Simulation summary

## TiAgIn in C2/m
HSE12 results
magnetic moment: 0.4 μB/atom

## Cu2PdSiTe4 in I-42m, neutral Si vacancy, 32-atom cell, from the pure elements
DFT (PBEsol) results
formation energy: 1.2 eV